According to HSE, Ce substituting for La (Ce$_\text{La}$) (16-fold site) in La$_3$Ir$_7$Pt$_2$ [C2/m] (sublattice concentration 1/9) has a density of states within about 0.4 eV of the Fermi level of 0.553 states/eV per atom.

At the r²SCAN+SOC level, Nb$_{10}$LiGa$_7$ [Cm] (distant pair) shows a density of states within about 0.4 eV of the Fermi level of 0.498 states/eV per atom.

At the GGA-PBEsol level, Ag substituting for Au (Ag$_\text{Au}$) in Pt$_3$Au$_2$ [P-3m1] (sublattice concentration 1/14) shows a density of states within about 0.4 eV of the Fermi level of 0.948 states/eV per atom.

According to HSE06+D3(BJ), hexagonal Sb$_2$Te (remark: doubtful) has a density of states within about 0.4 eV of the Fermi level of 0.134 states/eV per atom.

According to HSE, Zn substituting for Al (Zn$_\text{Al}$) in Sr$_2$CaPt$_7$Al$_2$ [C2/m] (sublattice concentration 1/6) has a density of states within about 0.4 eV of the Fermi level of 0.299 states/eV per atom.

According to DFT-LDA, a substitutional Ba dopant (Ba$_\text{Nb}$) in Nb (x_Ba = 12.5%) has a density of states within about 0.4 eV of the Fermi level of 1.195 states/eV per atom.

At the HSE level, CrWCN [P3m1] shows a density of states within about 0.4 eV of the Fermi level of 0.401 states/eV per atom.

According to r²SCAN+D3(BJ), Pt$_4$S$_4$Se$_3$Te [Pm] has a density of states within about 0.4 eV of the Fermi level of 0.167 states/eV per atom.

According to DFT-LDA, a neutral C vacancy (Vac$_\text{C}$) in MgV$_4$GaC$_2$ [P-6m2] (32-atom supercell) has a density of states within about 0.4 eV of the Fermi level of 0.769 states/eV per atom.

At the r²SCAN level, Fe2Pt4Ni3 [C2/m] shows a density of states within about 0.4 eV of the Fermi level of 0.762 states/eV per atom, a spin polarisation near the Fermi level of -59.73 % and a largest spin moment on one atom of 3.373 μB.

According to GGA-PBEsol, Cu substituting for Mg (Cu$_\text{Mg}$) (site 1 of 2) in Mg$_3$Pt$_{12}$Ge [P4/mmm] (sublattice concentration 1/6) has a density of states within about 0.4 eV of the Fermi level of 0.695 states/eV per atom.

At the GGA-PBEsol level, ordered Ba$_{0.75}$Sr$_{0.25}$Mg [P4/mmm] shows a density of states within about 0.4 eV of the Fermi level of 0.953 states/eV per atom.

At the HSE level, Pd substituting for Ir in HfIrCu4 [F-43m] (1 in 4) shows a density of states within about 0.4 eV of the Fermi level of 0.454 states/eV per atom.

At the BEEF-vdW level, Ru2IrCo3 [Amm2] shows a density of states within about 0.4 eV of the Fermi level of 1.375 states/eV per atom, a spin polarisation near the Fermi level of 4.22 % and a largest spin moment on one atom of 1.219 μB.

According to DFT-LDA, Nb substituting for Ti (Nb$_\text{Ti}$) (3-fold site) in WTiC$_2$ [P31m] (sublattice concentration 1/9) has a density of states within about 0.4 eV of the Fermi level of 0.473 states/eV per atom.

At the MS-PBEl level, La2Pd3NiGa2 [P3m1] shows a density of states within about 0.4 eV of the Fermi level of 0.576 states/eV per atom.